First-principles data

According to r2SCAN meta-GGA, orthorhombic SnTaO3N (space group Amm2, No. 38) has an energy of formation of -1.97 eV per atom. According to DFT-LDA, tetragonal NiRu3Al4 (space group P4/mmm, No. 123) has an energy of formation of -0.67 eV per atom. At the r2SCAN meta-GGA level, monoclinic CaAlTaO5 (space group C2/c, No. 15) shows an energy of formation of -3.32 eV per atom. According to r2SCAN meta-GGA, Cu2In9O2N6 (space group I-4m2) has an energy of formation of -0.25 eV per atom. According to GGA-PBEsol, tetragonal TiGeAs (space group P4/nmm, No. 129) has an energy of formation of -0.62 eV per atom. According to r2SCAN meta-GGA, orthorhombic CaCoO3 (space group Pnma, No. 62) has an energy of formation of -1.96 eV per atom. According to HSE06 hybrid DFT, tetragonal Th2Ge2NbN7 (space group P-42_1m, No. 113) has an energy of formation of -0.97 eV per atom. According to r2SCAN+rVV10, monoclinic WSb2O8 (space group Pc, No. 7) has an energy of formation of -1.78 eV per atom.